Within DFT-HSE06, Pt on Si's site in β-Si3N4 (P63/m) (charge +1, spin 1/2, about Cs symmetry, nucleus: N with 2 Si at 1.72 to 1.74 Å and 1 Pt at 1.96 Å, 1.96 Å from the atom with the most spin, mean of 2 alike) is found to have a smallest-magnitude principal value of the ¹⁴N hyperfine tensor of -3.06 MHz, an intermediate-magnitude principal value of the ¹⁴N hyperfine tensor of -6.35 MHz, a principal ¹⁴N hyperfine coupling constant of largest magnitude of 20.6 MHz and a core spin-polarisation contribution to the ¹⁴N Fermi contact term of -7.14 MHz. An O atom (bonded to 1 In, 2 Ga and 1 Zn; 3.29 Å from the defect) at interstitial H (charge +1; as a hydroxyl; nearest metals In at 2.6 Å, Zn at 2.6 Å, Ga at 2.7 Å, In at 2.8 Å and Zn at 2.8 Å) in low-density non-crystalline InGaZnO4 (mass density 5.24 g/cm³) was studied in DFT-r2SCAN (remark: such values missed their lab check; a learned potential made the glass), where its ¹⁷O quadrupolar coupling constant C_Q equals 4.91 MHz and its quadrupolar asymmetry equals 0.23. the reaction cyclo[C(C(C)(CH3))CHCHC(CH3)CHCH]* + O* → cyclo[C(C(C)(CH3))CHCHC(CH2)CHCH]* + OH* on Ru(0001) was studied in optB88-vdW//rev-vdW-DF2 (remark: the same calculation in rev-vdW-DF2 missed its lab check), where its reaction barrier referenced to the separately adsorbed reactants equals 1.67 eV. A Hf atom (in C2H8HfInO3; bonded to 3 O, and to 2 O of the surface) of the adsorbed product of the step Hf-O-H* + InMe3 → Hf-O-InMe2* + CH4 (earlier: HfCl4 binds at O-H and loses Cl as HCl, then H2O replaces the grafted group's Cl with OH, releasing HCl (three times)) on hydroxylated α-cristobalite SiO2(101) (single silanols, 4.9 OH/nm²) (adsorbed at an areal density of 0.61/nm²) was studied in PBEsol ΔSCF on r2SCAN+rVV10 geometries (remark: its lab check passed, but had no case like this; its calibration, in a metal, may not carry over; the product may have lower forms; less sure for a transition metal in a compound), where its Hf 4f7/2 core-electron binding energy (CEBE) from the adsorbate-free substrate's vacuum level on a scale anchored to one measured line equals 22.12 eV. Within RPBE at r2SCAN's lattice, C_i in AlN (charge 0, Cs symmetry, local vibrational mode: the only one, mainly a stretch of N-C) (remark: the ground state's spin is unsure) is found to have a ν_harm of 1519 1/cm. Within DFT-r2SCAN, B_i in 4H-SiC (4H polytype, charge +3, C3v symmetry, local vibrational mode: the 2nd highest of 2, 2-fold degenerate, in a phonon gap) is found to have a lesser of the fractional contributions to the mode kinetic energy from the 2 C neighbours 1.74 Å away from the B of the defect of 0.04, a squared amplitude of the normalised mass-weighted eigenvector on a Si atom 2.31 Å from the defect B, 3rd largest of 5 such values of 0.03, a 4th highest kinetic energy distribution (KED) fraction among the 5 silicon atoms 2.31 Å from the defect's boron of 0.03 and a 5th highest kinetic energy distribution (KED) fraction among the 5 silicon atoms 2.31 Å from the defect's boron of 0.03. Within r2SCAN ΔSCF, C on O's site next to N on O's site in β-Ga2O3 (C2/m) (charge +3, on the O site with 3 Ga at 1.84 to 1.94 Å, atom: N with 1 C at 1.29 Å and 2 Ga at 1.97 to 2.06 Å, part of the defect) (remark: such values missed their lab check) is found to have a ΔE_B(N 1s) relative to N_O (q = -1) of 3.61 eV, an initial-state N 1s binding-energy shift with respect to the N_O defect with charge -1 of 3.31 eV and a final-state relaxation contribution to the N 1s BE shift (reference: N on the O sublattice at charge -1) of 0.30 eV. Within RPBE//rev-vdW-DF2, the reaction Co(tmeda)Cl2* → CoCl2* + tmeda* on Si-terminated CoSi2(111) (tmeda: tetramethylethylenediamine) (remark: the barrier may be far too high, as the path may not begin at the reactant's lowest pose; only an estimate, as no saddle converged) is found to have an energy barrier for the surface reaction from the adsorbed initial state of 0.72 eV and a transition-state energy referenced to the vapour-phase reactant of 0.38 eV. a polycrystalline C11b MoSi2 interconnect line with a 1 nm nonconducting liner (trench twice as deep as wide, 295 K, diffuse walls, no grain boundaries) was studied in r2SCAN + a Boltzmann-Landauer line model (remark: not checked against measurements; some of the line model's inputs missed their lab checks), where its normalized line resistance R/L for a 12 nm trench width equals 2590 Ω/μm. The removal of one surface atom as InCl3(g) on initially clean bixbyite In2O3(111) after adsorption of 5.1 HCl/nm² (lateral cell area of 1.78 nm²) was studied in r2SCAN+rVV10 (remark: not checked against measurements; a rebuilt layer, which a real surface needn't reach; an upper bound), where its removal energy at the easiest site found, with any ligands taken from the surface equals 4.50 eV. Within harmonic transition-state theory on optB88-vdW//rev-vdW-DF2, CH3CHI(a) → CH3CH(a) + I(a) on the Cu(111) facet (remark: the same calculation in rev-vdW-DF2 missed its lab check on barriers) is found to have a log10 k_fwd (s⁻¹) at 200 °C of 11.8, a log10 k_fwd (s⁻¹) at 300 °C of 12.0, a log10 k_fwd (s⁻¹) at 400 °C of 12.2 and a log10 of the reverse rate constant in s⁻¹ at 300 °C, per site at unit coverages of 5.7. Within ωB97M-V//r2SCAN+rVV10, (cyclopentadienyl)tris(dimethylamido)hafnium adsorbed on a full inhibitor layer of hexanethiol (bound by HexSH + OH* → C6H13S* + H2O; 4.2 per nm²) on amorphous HfO2 with 6.7 OH per nm² (1.19 nm² cell) (remark: not checked against measurements; one patch of a glass that a learned potential made) is found to have an E_ads of the molecule (negative = bound) of -0.81 eV. cyclo[CCHCHCHCHCH] adsorbed on Mo(321) was studied in rev-vdW-DF2 (remark: this method missed its lab check), where its E_form using CH4 gas and H2 gas as references equals 4.46 eV. gaseous GaMe(OH2)⁺ (doublet, cation of: aqua(methyl)gallium) was studied in ωB97X-D3(BJ), where its Hirshfeld charge on Ga equals 0.63 e, its Hirshfeld charge of the methyl ligand equals 0.06 e, its Hirshfeld charge on the aqua ligand equals 0.31 e, its integrated spin density on the Ga atom (Hirshfeld partitioning) equals 0.66, its sum of Hirshfeld atomic spin populations over the methyl ligand equals 0.30 and its Hirshfeld spin population on the aqua ligand equals 0.04. Within ωB97M-V/SMD//B3LYP-D4, the second intermediate in the aqueous oxidation of the Ga-As bond of Ga(OH)2(H2O)-AsH2 (a cluster model of GaAs) by H2O2 (3 further explicit waters, etchant at 1 mol/L, multistep oxidation; at this point: with the bond whole and no new group other than water on the metal after the oxidant has split) is found to have a WBI of the Ga–As bond to the leaving group of 0.64, a central Ga atomic charge (IAO) of 1.19 e and a leaving-arsenic IAO charge of 0.84 e. An O atom (bonded to 3 In and 1 Zn; 3.08 Å from the defect) at an O vacancy (charge 0; the missing O was bonded to 2 In and 3 Zn; nearest metals Zn at 2.0 Å, In at 2.0 Å, Zn at 2.1 Å, In at 2.2 Å and Zn at 2.5 Å) in amorphous indium zinc oxide with an atomic In:Zn ratio of 1:2 was studied in HSE06 on r2SCAN geometries (remark: such values missed their lab check; a learned potential made the glass; it may ionize in a larger cell; the sign means little, as η is near 1), where its ¹⁷O quadrupolar coupling constant C_Q equals -3.04 MHz. CO adsorbed on bare TiN(100) (coverage 0.86 per nm², intact) was studied in r2SCAN+rVV10 (remark: the program warned about an electronic state), where its net QTAIM charge of the adsorbate equals -0.28 e and its adsorption-induced work function change equals 0.29 eV. The initial uptake of MoCl5 after the inhibitor acetic acid (100 Pa; a layer with a one-molecule gap in each cell wherever it stays) on bare Cu(111) versus amorphous SiO2 with 4.1 OH per nm² (precursor at 10 Pa) was studied in transition-state theory on r2SCAN+rVV10 (no better than guessing on published processes) (remark: this method missed its lab check on sticking probabilities; first steps on ideal surfaces, not a film's selectivity; one patch of a glass that a learned potential made; the slab has a lower form; this approach missed its lab check on selectivity; uptake on Cu(111) is rough), where its log10 of the uptake rate ratio of Cu(111) to SiO2 at 250 °C equals 6.4. The etch step Cl2(g) → Cl (on a further Si) + Cl (on a further Si), with the surface's Si-Si parted (the first reaction of Cl2 near the Si-Si back bond of (*Si)SiF3; once the site has reacted with 2 F2) on F-terminated Si(100)-(2×1) (one F per dimer atom) (periodic slab with a lateral area of 1.18 nm²) was studied in RPBE//r2SCAN+rVV10 (remark: not checked against measurements), where its reactant adsorption energy (negative if bound) equals 0.21 eV and its energy of the product state with respect to the non-interacting reactants equals -2.40 eV. gaseous TiCl(OMe)2⁺ (cation of: chlorodimethoxotitanium) was studied in ωB97M-V//ωB97X-D3(BJ), where its ground-state multiplicity equals 1. A W atom (bonded to 6 F, and to O of the surface) of intact adsorbed WF6 on amorphous Al2O3 surface with F at an areal density of 7.2 atoms/nm² (adsorbed at an areal density of 0.90/nm²) was studied in PBEsol ΔSCF on r2SCAN+rVV10 geometries (remark: its lab check passed, but had no case like this; one small patch, and a learned potential made the glass; the surface is metastable, as it has a lower form; its calibration, in a metal, may not carry over; a bond of the surface opens; less sure, as electrons probably drifted into a level that the hole pulls down; functionals disagree widely; less sure for a transition metal in a compound), where its W 4f7/2 core-electron binding energy (CEBE) from the adsorbate-free substrate's vacuum level on a scale anchored to one measured line equals 43.90 eV. Within r2SCAN-D4//ωB97X-D3(BJ), the gas-phase dissociation BBr3(NCMe) → BBr3 + MeCN (NCMe: acetonitrile) (remark: not checked against measurements) is found to have an energy required to break the bond at T = 0 K of 0.49 eV. Within DFT-r2SCAN, 2 atomic planes of cubic (rock-salt) TiN(001) sandwiched between two fcc Ir(111) electrodes (lowest layer named first, shared in-plane supercell holding 16:11:16 surface cells, peak strain 2.4%, angle between close-packed rows across the lower interface 4°, across the upper 4°, metal on the two sides in twinned orientations) (remark: this method missed its lab check; an idealized interface) is found to have a W_ad between the TiN and the upper Ir of 1.82 J m⁻². Within B3LYP-D4/C-PCM with no outer waters, the dication [Ru(NH3)4(OH)(H2O)]²⁺ in water (doublet state, octahedral geometry) is found to have an O–H distance for the bond involving the most positive hydrogen atom of 0.972 angstrom, a zero-point energy of 514.3 kJ/mol and a CN of Ru of 6.